Simulation summary

Task: estimate the r²SCAN+rVV10 result for P63/m Ti3Se4(10-10) on Pnma YScO3(110) (remark: this method failed a lab check: work of separation).
Answer: work of separation per unit area 1.57 J/m2

Q: What does r²SCAN give for ZrVSi on AlP(001)?
A: The interfacial energy per unit area (γ<sub>int</sub>) is 0.28 J/m2.

Q: What does r²SCAN give for NiW on amorphous ZrO2 (remark: a learned potential made the glass; this method failed a lab check: effective work function on HfO₂)?
A: The eWF is 4.223 eV.

Task: estimate the HSE result for Te impurity on the As site at the Ag(110)/GaAs(110) interface (incorporated dose: 2.2x10^14 at/cm2) (remark: the reference site may not be converged; a lone dopant may differ; an idealized interface; the same calculation in r2SCAN failed its lab check on Si and Ge).
Answer: ΔE<sub>seg</sub> (GaAs bulk → interface) -1.43 eV

Q: What does HSE06 + SOC give for an InAs/Zn<sub>x</sub>Mg<sub>1−x</sub>Te (x = 0.875) heterostructure grown on InAs(110) (remark: this method failed a lab check: barrier for electrons)?
A: The conduction band discontinuity ΔE<sub>c</sub> (positive if higher in Zn<sub>0.875</sub>Mg<sub>0.125</sub>Te) is 1.558 eV.

Task: estimate the a dielectric-dependent hybrid + SOC result for a SrHf<sub>x</sub>Ti<sub>1−x</sub>O<sub>3</sub> (x = 0.5)/SrZrO<sub>3</sub> heterostructure grown on KTaO<sub>3</sub>(001) (remark: this method failed a lab check: barrier for electrons).
Answer: conduction band discontinuity ΔE<sub>c</sub> (positive if higher in SrZrO<sub>3</sub>) 0.878 eV

Q: What does r²SCAN with HSE06 band edges give for the α-FeSi<sub>2</sub>/Si(001) metal-semiconductor junction, with Sc segregated at the interface (remark: this method failed its lab check)?
A: The E<sub>c</sub> − E<sub>F</sub> at the interface is 0.53 eV and the E<sub>F</sub> − E<sub>v</sub> at the interface is 0.59 eV.

Task: estimate the r²SCAN with HSE06 band edges result for the La<sub>2</sub>Sn<sub>5</sub>/AlN(10-10) metal-semiconductor junction (remark: this method failed its lab check).
Answer: E<sub>c</sub> − E<sub>F</sub> at the interface 2.45 eV and E<sub>F</sub> − E<sub>v</sub> at the interface 3.16 eV

Q: What does r²SCAN+rVV10 give for TiSi<sub>2</sub>(010) (Fddd) on cubic ScPd<sub>3</sub>(111)?
A: The work of separation per unit area is 3.50 J/m2, the shortest interfacial contact distance is 2.31 angstrom and the contact potential V<sub>c</sub> is 0.08 eV.

Task: estimate the r²SCAN+rVV10 result for rhombohedral RbHoS<sub>2</sub>(10-14) on monoclinic Lu<sub>2</sub>SiO<sub>5</sub>(11-1).
Answer: work of separation per unit area 1.26 J/m2, shortest interfacial contact distance 2.24 angstrom and potential step due to the interface dipole 0.12 eV

Q: What does r²SCAN+rVV10 give for cubic LaRu<sub>2</sub>(111) on tetragonal MgF<sub>2</sub>(101)?
A: The shortest interfacial contact distance is 2.59 angstrom and the potential step due to the interface dipole is -0.10 eV.

Q: What does r²SCAN+rVV10 give for R-3m Al4C3(0001) on Fm-3m AgBr(100)?
A: The work of separation per unit area is 0.65 J/m2, the shortest interfacial contact distance is 2.44 angstrom and the potential step due to the interface dipole is -1.06 eV.

Q: What does r²SCAN with hybrid band edges give for Ta<sub>0.6</sub>Al<sub>0.4</sub>O<sub>2.1</sub> on top of SiGe (remark: a learned potential made the glass; this method failed its lab check)?
A: The CBO (Ta<sub>0.6</sub>Al<sub>0.4</sub>O<sub>2.1</sub> relative to SiGe) is 1.438 eV and the VBO (hole barrier) is 4.049 eV.

Q: What does r²SCAN give for Bi on GaN(0001)?
A: The interfacial energy per unit area (γ<sub>int</sub>) is 1.36 J/m2.

Task: estimate the HSE06 + SOC result for an InP/In<sub>0.75</sub>Al<sub>0.25</sub>As<sub>0.4375</sub>P<sub>0.5625</sub> heterostructure grown on InP(001).
Answer: conduction band discontinuity ΔE<sub>c</sub> (positive if higher in In<sub>0.75</sub>Al<sub>0.25</sub>As<sub>0.4375</sub>P<sub>0.5625</sub>) 0.128 eV, valence band discontinuity ΔE<sub>v</sub> (positive if higher in InP) -0.097 eV, theoretical band gap of InP 1.384 eV and theoretical band gap of In<sub>0.75</sub>Al<sub>0.25</sub>As<sub>0.4375</sub>P<sub>0.5625</sub> 1.415 eV

Q: What does r²SCAN give for crystalline Mo<sub>3</sub>TiN<sub>4</sub>/Al<sub>2</sub>O<sub>3</sub>, with 4.5 O/nm² at the interface (remark: a learned potential made the glass; this method failed its lab check)?
A: The eWF is 5.135 eV.

Task: estimate the r²SCAN with hybrid band edges result for Ga<sub>0.6</sub>Dy<sub>0.4</sub>O<sub>1.5</sub> on top of GaN (remark: a learned potential made the glass; this method failed a lab check: barrier for electrons; 4f levels left out).
Answer: CBO (Ga<sub>0.6</sub>Dy<sub>0.4</sub>O<sub>1.5</sub> relative to GaN) 0.661 eV

Task: estimate the r²SCAN+rVV10 result for Na(110) bonded to BaF<sub>2</sub>(111).
Answer: film–substrate separation 2.47 angstrom

Q: What does r²SCAN+rVV10 give for the Ti(10-10)/MoS<sub>2</sub> monolayer junction (remark: the sheet didn't stay whole)?
A: The unrelaxed work of separation W<sub>sep</sub> is 5.335 J/m2, the vertical separation d<sub>z</sub> at the interface is 1.437 angstrom, the contact work function is 3.801 eV and the vacuum level change (sheet-covered minus bare surface) is 1.414 eV.

Task: estimate the HSE06 + SOC result for an Al<sub>x</sub>Ga<sub>1−x</sub>Sb (x = 0.875)/AlP<sub>1−x</sub>Sb<sub>x</sub> (x = 0.875) heterostructure grown on Al<sub>0.875</sub>Ga<sub>0.125</sub>Sb(001).
Answer: conduction band discontinuity ΔE<sub>c</sub> (positive if higher in AlP<sub>0.125</sub>Sb<sub>0.875</sub>) -0.202 eV, valence band discontinuity ΔE<sub>v</sub> (positive if higher in Al<sub>0.875</sub>Ga<sub>0.125</sub>Sb) 0.054 eV, theoretical band gap of Al<sub>0.875</sub>Ga<sub>0.125</sub>Sb 1.470 eV and theoretical band gap of AlP<sub>0.125</sub>Sb<sub>0.875</sub> 1.322 eV

Task: estimate the HSE06 + SOC result for In0.8125Ga0.1875P/In0.875Ga0.125As on InP(001).
Answer: conduction band discontinuity ΔE<sub>c</sub> (positive if higher in In<sub>0.875</sub>Ga<sub>0.125</sub>As) -0.518 eV, valence band discontinuity ΔE<sub>v</sub> (positive if higher in In<sub>0.8125</sub>Ga<sub>0.1875</sub>P) -0.481 eV, theoretical band gap of In<sub>0.8125</sub>Ga<sub>0.1875</sub>P 1.368 eV and theoretical band gap of In<sub>0.875</sub>Ga<sub>0.125</sub>As 0.369 eV

Task: estimate the r²SCAN+rVV10 with HSE06 band edges result for a chalcopyrite MgGeP<sub>2</sub>(110)/tetragonal AgGaSe<sub>2</sub>(110) stack (remark: not checked against measurements).
Answer: valence band discontinuity ΔE<sub>v</sub> (positive if higher in MgGeP<sub>2</sub>) -0.18 eV and conduction band discontinuity ΔE<sub>c</sub> (positive if higher in MgGeP<sub>2</sub>) 0.52 eV

Q: What does r²SCAN+rVV10 with HSE06 band edges give for Fe(110) on NaCl(110) (rock salt structure)?
A: The E<sub>c</sub> − E<sub>F</sub> at the interface is 2.31 eV.

Q: What does r²SCAN+rVV10 give for Fd-3m TiW(100) [bcc (100)] on P63mc CdSe(10-10) (remark: this method failed a lab check: work of separation)?
A: The work of separation per unit area is 1.91 J/m2.